DFT results

ScAlN2 in R3m, at 16 GPa; DFT (PBEsol); volume 11.4 Å³/atom
orthorhombic NbReMo2Se8 in No. 25, (010) biaxial strain, ε = +3%; HSE06 hybrid DFT; computed band gap 0.00 eV